Calculated properties

When LaCrC2 in Amm2, orthorhombic is calculated with r²SCAN, the energy relative to the most stable decomposition products is 85 meV/atom and the DOS at EF is 0.34 per eV per atom.
When Tl2Ba2Se3 in R-3m is calculated with r²SCAN+rVV10, the energy relative to the most stable decomposition products is 19 meV/atom.
When Fe2O(PO4) in I4_1md, tetragonal is calculated with r²SCAN, the energy relative to the most stable decomposition products is -34 meV/atom.
When Na2TlGaSe4 in I-4, tetragonal is calculated with r²SCAN+rVV10, the energy relative to the most stable decomposition products is 24 meV/atom.
We ran r²SCAN+rVV10 on beta-Ag2Te and found that its energy relative to the most stable decomposition products is -47 meV/atom.
We ran r²SCAN on NaRhSe2 in P-3m1 and found that its energy relative to the most stable decomposition products is -59 meV/atom.
We ran r²SCAN on beta-AgVO3 in Cm, monoclinic and found that its energy relative to the most stable decomposition products is -11 meV/atom.
We ran r²SCAN on Ca3In2Te4 in P-3m1 and found that its energy relative to the most stable decomposition products is 32 meV/atom.
When Cd3Mn2O5 in C2/m, monoclinic is calculated with r²SCAN+U, the energy relative to the most stable decomposition products is 21 meV/atom and the DOS at EF is 0.01 per eV per atom.
We ran r²SCAN+rVV10 on LiAlTe2 in Cc, monoclinic and found that its energy relative to the most stable decomposition products is -53 meV/atom.
We ran r²SCAN on TmScTeS2 in Pmmn, orthorhombic and found that its energy relative to the most stable decomposition products is 18 meV/atom.
We ran r²SCAN+D4 on HgIBr in Pca21 and found that its energy relative to the most stable decomposition products is 6 meV/atom.